With r²SCAN+rVV10//rev-vdW-DF2, we obtain for the reaction CH3CH2OH* → CH2CH2OH* + H* on Mo(110) precovered with 5.3 I per nm² (1.12 nm² cell) (remark: the same calculation in rev-vdW-DF2 missed its lab check on clean surfaces' barriers; the barrier may be too high, as the path starts above the reactants' lowest state) a reverse barrier height, E_b,rev, from products at infinite separation on the surface of 1.08 eV, a transition-state energy referenced to the vapour-phase reactant of 0.23 eV and a ΔΔE_TS (covered − clean, each vs. gas phase) of 0.68 eV.